Calculated properties

| Formula | Symmetry | Case | Functional | Remark | Segregation energy (on the lowest site in the fault, negative if bound, from the side of the polar fault on which the guest's energy is lower) [eV] | Segregation energy (on the lowest site near the fault, negative if bound, from the side of the polar fault on which the guest's energy is lower) [eV] |
|---|---|---|---|---|---|---|
| aluminum nitride | No. 186 | (0001) intrinsic stacking fault of type I1 with an Na interstitial, net charge +1 e | HSE06 on r²SCAN geometries | not checked against measurements | 1.233 | 0.001 |